DFT results

At the PET-OMat-S (machine-learned potential) level, monoclinic ordered Mg0.25Hg0.25Zn0.25Cd0.25Te (space group Cm, No. 8) shows an arithmetic mean of the Voigt and Reuss shear moduli of 14.51 GPa, a modulus of elasticity (Hill average) of 38.35 GPa, a highest Gamma-point phonon wavenumber of the calculated cell of 245.0 cm⁻¹, an alloy formation enthalpy from the Cm parent compounds MgHgZn2Te4 and MgHgCd2Te4 of 4.682 meV atom⁻¹, a Poisson's ratio ν_H in the Hill approximation of 0.321 and a longitudinal acoustic velocity (polycrystalline average) of 3.157 km s⁻¹.
According to N12, orthorhombic ordered ZnS0.8Se0.2 (space group Imm2, No. 44) (remark: doubtful: it includes the strain energy of another functional's geometry) has a formation energy per atom of -0.74 eV per atom.